[HSE] C in Fd-3m, Ge on C's site next to interstitial H, net spin 1 μB at charge 0 and 0 μB at charge -1, in a metastable form at charge 0 (remark: the pair isn't bound at some charges): charge-state transition level (0/1-) referenced to the VBM = 3.88 eV, charge-state transition level (0/1-) under the CBM = 1.42 eV
[HSE06 + a hydrogenic model with r2SCAN's band mass] BiSbTe3 in P2/m, #10, Sn on the Sb site, atomically ordered alloy (remark: an unsure finite-size correction; spin-orbit coupling matters here, and is left out; this method missed its lab check): charge-state transition level (0/1-) referenced to the VBM = 0.00 eV, charge-state transition level (0/1-) under the CBM = 0.63 eV
[DD-r2SCAN] β-gallium oxide in C2/m, #12, Li–S defect pair (Li_Ga–S_O), ground-state structure at each charge state q (remark: its two charges lie on unlike sites or axes; not checked against measurements): charge-state transition level (2+/0) referenced to the VBM = 3.09 eV, pressure coefficient of the (+2/0) transition level relative to the valence band maximum = -15 meV/GPa, d(EC − ET)/dp, +2/0 level = 60 meV/GPa
[DD-r2SCAN] wurtzite aluminum nitride in P63mc, #186, Ga–vacancy defect pair (Ga_Al–Vac_N), spin magnetic moments of 0 and 1 μB in charge states +1 and 0, respectively: charge-state transition level (1+/0) referenced to the VBM = 4.56 eV, charge-state transition level (1+/0) under the CBM = 2.08 eV
[DD-r2SCAN] wurtzite ZnO in P63mc, Cu on Zn's site next to Si on Zn's site, in its lowest form at each charge (remark: not checked against measurements): charge-state transition level (2+/1+) referenced to the VBM = 2.46 eV, pressure coefficient of the (+2/+1) transition level relative to the valence band maximum = -7 meV/GPa, d(EC − ET)/dp, +2/+1 level = 22 meV/GPa
[G0W0@r2SCAN + r2SCAN relaxation energies] zinc-blende boron phosphide, Mn on the B site (remark: less sure for a partly filled d or f shell; a charge may not be stable; not converged with the cell's size; not checked against measurements): charge-state transition level (0/1-) referenced to the VBM = 2.02 eV
[G0W0@r2SCAN + r2SCAN relaxation energies] cubic Sc2O3 in Ia-3, interstitial Au (remark: a lower state may be missing; spin-orbit coupling matters here, and is left out; less sure for a partly filled d or f shell; an unsure finite-size correction; the host's gap may be too narrow; not converged with the cell's size; not checked against measurements): charge-state transition level (4+/3+) referenced to the VBM = 0.60 eV, charge-state transition level (3+/2+) referenced to the VBM = 0.90 eV
[DD-r2SCAN] HZO (HfZrO4) in Pc, #7, S on the O site, O site, 2 Hf + 2 Zr neighbours at a mean 2.19 Å, net moment 1 μB at charge +5 and 0 μB at charge +4, metastable form at charge +4 (remark: it has rearranged away from the named sites; one charge is never the lowest (negative U); an unsure charge correction; a lower structure may be missing): charge-state transition level (5+/4+) referenced to the VBM = 1.38 eV, charge-state transition level (5+/4+) under the CBM = 4.95 eV
[DD-r2SCAN] hexagonal gallium nitride, Mn–N defect pair (Mn_Ga–N_i), ground-state structure at each charge state q (remark: not checked against measurements): charge-state transition level (1+/0) referenced to the VBM = 1.21 eV, pressure coefficient of the (+1/0) transition level relative to the valence band maximum = 9 meV/GPa, d(EC − ET)/dp, +1/0 level = 28 meV/GPa
[DD-r2SCAN] sinoite (disilicon dinitride oxide), O-on-N antisite, spin magnetic moments of 0 and 1 μB in charge states -1 and -2, respectively, metastable in charge state -2 (remark: one charge is never the lowest (negative U)): charge-state transition level (1-/2-) referenced to the VBM = 7.65 eV, charge-state transition level (1-/2-) under the CBM = 0.40 eV
[r2SCAN with HSE06 band edges] cubic BAs in F-43m, Pb on B's site (remark: spin-orbit coupling matters here, and is left out; may be too deep; only probably shallow; this method missed its lab check): charge-state transition level (1+/0) referenced to the VBM = 1.74 eV, charge-state transition level (1+/0) under the CBM = 0.09 eV
[r²SCAN] B1 magnesium oxide, N on the O site, spin magnetic moments of 1 and 0 μB in charge states +4 and +3, respectively (remark: it has rearranged away from the named sites; the spin is unsure; an unsure charge correction; one charge would lose its carrier to a band; this method missed its lab check): charge-state transition level (4+/3+) referenced to the VBM = -0.61 eV, charge-state transition level (4+/3+) under the CBM = 6.30 eV
[HISS] hexagonal La2O3 in P-3m1, Cu on La's site, net spin 0 μB at charge 0 and 1 μB at charge -1 (remark: it has rearranged away from the named sites; this method missed its lab check): charge-state transition level (0/1-) referenced to the VBM = 1.80 eV, charge-state transition level (0/1-) under the CBM = 4.09 eV
[DD-RSH-CAM] alpha-arsenic triselenide, Cr interstitial defect (remark: a lower state may be missing; less sure for a partly filled d or f shell; this method missed its lab check): charge-state transition level (2+/1+) referenced to the VBM = 1.52 eV, charge-state transition level (2+/1+) under the CBM = 0.63 eV
[HISS] α-quartz silica in P3221, #154, C–K defect pair (C_O–K_i), spin magnetic moments of 1 and 0 μB in charge states 0 and -1, respectively (remark: this method missed its lab check): charge-state transition level (0/1-) referenced to the VBM = 5.00 eV, charge-state transition level (0/1-) under the CBM = 3.98 eV
[DD-RSH-CAM] MgZnO2 in Pmc21, In on Mg's site, an ordered alloy (remark: a lower state may be missing; the host's gap may be too wide; this method missed its lab check): charge-state transition level (1+/0) referenced to the VBM = 5.33 eV, charge-state transition level (1+/0) under the CBM = 0.40 eV
[DD-RSH-CAM] Al7BN8 in Cm, #8, W on the B site, atomically ordered alloy (remark: spin-orbit coupling matters here, and is left out; not converged with the cell's size; less sure for a partly filled d or f shell; the carriers may be the host's own; a charge may not be stable): charge-state transition level (1-/3-) referenced to the VBM = 5.58 eV, charge-state transition level (1-/3-) under the CBM = 0.32 eV
[HSE] vacancy of Mo beside O on Te's site in free-standing monolayer 2H-MoTe2 (remark: a charge is only barely stable; such values missed their lab check): charge-state transition level (1+/0) referenced to the VBM = 0.14 eV, charge-state transition level (1+/0) under the CBM = 1.43 eV, ε(+1/0) vs. vacuum = -5.08 eV
[r2SCAN with HSE06 band edges + a polaron self-interaction correction] zirconium silicate (ZrSiO4) in I41/amd, #141, Ba on the Zr site (remark: may be too deep; the host's gap may be too narrow): charge-state transition level (1-/2-) referenced to the VBM = 1.57 eV, charge-state transition level (1-/2-) under the CBM = 4.87 eV
[r2SCAN with HSE06 band edges] GaAl3P4 in P-43m, interstitial Ta, an ordered alloy (remark: a lower state may be missing; spin-orbit coupling matters here, and is left out; less sure for a partly filled d or f shell; a charge may not be stable; an unsure finite-size correction): charge-state transition level (3+/2+) referenced to the VBM = 0.01 eV, charge-state transition level (3+/2+) under the CBM = 2.30 eV
[r2SCAN with HSE06 band edges] ferroelectric orthorhombic hafnium oxide, Fe on the Hf site (remark: less sure for a partly filled d or f shell; a charge may not be stable; the host's gap may be too narrow; this method missed its lab check): charge-state transition level (3-/4-) referenced to the VBM = 5.57 eV, charge-state transition level (3-/4-) under the CBM = 0.51 eV
[r²SCAN] monoclinic ZrO2 in P21/c, C on O's site next to Cl on O's site, in its lowest form at each charge (remark: one charge would lose its carrier to a band; not checked against measurements): charge-state transition level (1-/2-) referenced to the VBM = 4.22 eV, pressure coefficient of the (-1/-2) transition level relative to the valence band maximum = -80 meV/GPa, d(EC − ET)/dp, -1/-2 level = 81 meV/GPa
[HSE] Sb substituting for Bi in free-standing monolayer BiOCl (remark: one charge is never the lowest in HSE06 (negative U); such values missed their lab check): charge-state transition level (2+/1+) referenced to the VBM = 1.53 eV, charge-state transition level (2+/1+) under the CBM = 2.24 eV, ε(+2/+1) vs. vacuum = -6.65 eV, charge-state transition level (1+/0) referenced to the VBM = 0.70 eV, charge-state transition level (1+/0) under the CBM = 3.07 eV, ε(+1/0) vs. vacuum = -7.47 eV
[HISS] beta-silicon carbide, Pt on the Si site, spin magnetic moments of 2 and 3 μB in charge states 0 and -1, respectively (remark: the spin is unsure; this method missed its lab check): charge-state transition level (0/1-) referenced to the VBM = 1.96 eV, charge-state transition level (0/1-) under the CBM = 0.79 eV
[G0W0@r2SCAN + r2SCAN relaxation energies] Zn3MgSe4 in P-43m, #215, Ti on the Zn site, atomically ordered alloy (remark: less sure for a partly filled d or f shell; the host's gap may be too narrow; not converged with the cell's size; not checked against measurements): charge-state transition level (2+/1+) referenced to the VBM = 1.04 eV
[r2SCAN+rVV10 + SOC] Sb on Se's site in free-standing monolayer GaSe (remark: such values missed their lab check): charge-state transition level (1+/0) referenced to the VBM = -0.02 eV, charge-state transition level (1+/0) under the CBM = 2.59 eV, ε(+1/0) vs. vacuum = -6.08 eV, charge-state transition level (0/1-) referenced to the VBM = 0.88 eV, charge-state transition level (0/1-) under the CBM = 1.69 eV, ε(0/-1) vs. vacuum = -5.18 eV
[r2SCAN with HSE06 band edges] zinc-blende ZnS, C on the S site (remark: a charge may not be stable; the host's gap may be too narrow): charge-state transition level (0/1-) referenced to the VBM = 1.04 eV, charge-state transition level (0/1-) under the CBM = 2.33 eV
[r2SCAN+rVV10 with HSE06 band edges] alpha-arsenic telluride in C2/m, #12, Co interstitial defect (remark: a lower state may be missing; spin-orbit coupling matters here, and is left out; less sure for a partly filled d or f shell; a charge may not be stable; this method missed its lab check): charge-state transition level (3+/2+) referenced to the VBM = 0.11 eV, charge-state transition level (3+/2+) under the CBM = 0.65 eV
[DD-RSH-CAM] tetragonal lead titanate, K on the Ti site: charge-state transition level (1-/3-) referenced to the VBM = 0.75 eV, charge-state transition level (1-/3-) under the CBM = 3.11 eV
[HSE] wurtzite beryllium oxide, Li–vacancy defect pair (Li_Be–Vac_O), ground-state structure at each charge state q (remark: not checked against measurements): charge-state transition level (1+/0) referenced to the VBM = 4.58 eV, pressure coefficient of the (+1/0) transition level relative to the valence band maximum = -18 meV/GPa, d(EC − ET)/dp, +1/0 level = 68 meV/GPa
[PBEsol on r2SCAN geometries] single Ag impurity in porous organosilicate glass (SiCOH) with methyl groups numbering two-thirds of the Si atoms, averaged over the lowest-energy site in each cell (remark: not checked against measurements; the glass is a bond-switching model): charge-state transition level (1+/0) referenced to the VBM = 3.36 eV, charge-state transition level (0/1-) referenced to the VBM = 3.93 eV
[DD-RSH-CAM] AlGa3P4 in P-43m, #215, Co on the Al site, atomically ordered alloy (remark: less sure for a partly filled d or f shell; this method missed its lab check): charge-state transition level (0/1-) referenced to the VBM = 0.24 eV, charge-state transition level (0/1-) under the CBM = 2.13 eV